Q: What does QSGW with the vertex give for B1 NaF?
A: The QP energy gap at the vertex-corrected QSGW level is 13.12 eV and the minimum direct band gap from QSGW with vertex corrections is 13.12 eV.
Experiment gives NaF (Fm-3m) a band gap of 11.0 eV.

Q: What does QSGW with the vertex give for HgBeS2 (I-42d)?
A: The QP energy gap at the vertex-corrected QSGW level is 2.96 eV and the minimum direct band gap from QSGW with vertex corrections is 2.96 eV.

Task: estimate the QSGW with the vertex result for TiGeF8 (R-3).
Answer: QP energy gap at the vertex-corrected QSGW level 9.60 eV and minimum direct band gap from QSGW with vertex corrections 9.60 eV

Task: estimate the QSGW with the vertex result for S (P4/n).
Answer: QP energy gap at the vertex-corrected QSGW level 4.31 eV and minimum direct band gap from QSGW with vertex corrections 4.37 eV
In experiments on S (Fddd), the band gap is 2.5 eV.